crystal, system, functional, remark, result
B(OiPr)3 adsorbed on bare Cu(111), "adsorbed without dissociation, 0.67/nm²", rev-vdW-DF2, the same calculation in r2SCAN+rVV10 missed its lab check, adsorbate binding energy Eb (more negative = stronger binding) -0.79 eV
"SiH2Cl2 adsorbed on hydroxylated hexagonal La2O3(0001), with 10.0 OH per nm²", "coverage 0.83 per nm², intact", r2SCAN+rVV10, "not checked against measurements; partly dissociated, with a bond stretched by over 18%; one of several forms of this termination; the surface is metastable, as it has a lower form; at best metastable, as a reacted form is lower in r2SCAN+rVV10; a bond of the surface opens", adsorbate binding energy Eb (more negative = stronger binding) -2.05 eV
"thiophene adsorbed on dried amorphous SiO2, with strained, exposed Si and 1.4 free OH per nm²", "adsorbed without dissociation, 0.69/nm²", RPBE-D3//r2SCAN+rVV10, "the same calculation in r2SCAN+rVV10 missed its lab check; one small patch, and a learned potential made the glass; the surface is metastable, as it has a lower form", adsorbate binding energy Eb (more negative = stronger binding) -0.61 eV
F adatom on the Ir(211) surface with an initial H areal density of 5.5 nm⁻², surface cell area 1.09 nm², rev-vdW-DF2, this method missed its lab check on clean surfaces, adsorption energy ΔE_ads (exothermic negative) -3.67 eV; change in E_ads with respect to the pristine surface (positive = less strongly bound) 0.59 eV
HCHO adspecies on the Si termination of CoSi2(111), -, rev-vdW-DF2, this method missed its lab check, "adsorption energy ΔE_ads (exothermic negative) -1.22 eV; formation energy relative to CH4(g), H2O(g) and H2(g) 1.11 eV"
"ClF adsorbed on the hydroxylated (0001) surface of α-Al2O3, with 15.3 bridging OH groups per nm²", "adsorbed without dissociation, 0.73/nm²", RPBE-D3//r2SCAN+rVV10, not checked against measurements, adsorbate binding energy Eb (more negative = stronger binding) -0.92 eV
"H2O/a-HfO2, clean amorphous surface", "adsorbed without dissociation, 0.84/nm²", HSE06-D3//r2SCAN+rVV10, "not checked against measurements; one small patch, and a learned potential made the glass; at best metastable, as a reacted form is lower in r2SCAN+rVV10", adsorbate binding energy Eb (more negative = stronger binding) -1.70 eV
ethanethiol (EtSH) on the bare (100) facet of TiN, "adsorbed without dissociation, 0.86/nm²", r2SCAN+rVV10, this method missed its lab check, adsorbate binding energy Eb (more negative = stronger binding) -0.85 eV
I adatom on Al-terminated Al3Ta(110), -, r2SCAN+rVV10//rev-vdW-DF2, the same calculation in rev-vdW-DF2 missed its lab check, adsorption energy ΔE_ads (exothermic negative) -2.91 eV; formation energy relative to HI(g) and H2(g) -1.82 eV
AlMe2(OiPr) adsorbed on bare amorphous InGaZnO4, "adsorbed without dissociation, 0.86/nm²", r2SCAN+rVV10, "not checked against measurements; one small patch, and a learned potential made the glass; counts from the monomer, though the vapour can be largely dimers", adsorbate binding energy Eb (more negative = stronger binding) -3.40 eV
SiCl3OCH(CH3)2 adspecies on the Si termination of C54 TiSi2(111), -, optB88-vdW//rev-vdW-DF2, the same calculation in rev-vdW-DF2 missed its lab check, "adsorption energy ΔE_ads (exothermic negative) -0.74 eV; ΔE_form against gas-phase CH4, H2O, SiH4, HCl and H2 -2.16 eV"
CH3 adsorbed on Al/Co-terminated CoAl(110), -, r2SCAN+rVV10//rev-vdW-DF2, the same calculation in rev-vdW-DF2 missed its lab check; the slab's lower magnetic state isn't used, adsorption energy ΔE_ads (exothermic negative) -2.32 eV; formation energy relative to CH4(g) and H2(g) 0.03 eV